First-principles data

Crystal  System  Functional  Remark  Result
F2 adsorbed on TiN(111), with a full layer of NH in the places of the next N  coverage 1.08 per nm², reacted: split into 2 × F (on Ti), 1 F-F bond opened  r2SCAN+rVV10  an idealized termination  nonlocal vdW term of the adsorption energy 0.01 eV
CH$_3$Cl on Al/Sc-terminated Al$_3$Sc(111)  -  detailed balance with unit sticking on rev-vdW-DF2  this method missed its lab check on binding energies  log10 of the thermal desorption rate constant k$_{des}$ in s⁻¹ at 200 °C 9.1; log10 of the thermal desorption rate constant k$_{des}$ in s⁻¹ at 300 °C 10.0; log10 of the thermal desorption rate constant k$_{des}$ in s⁻¹ at 400 °C 10.6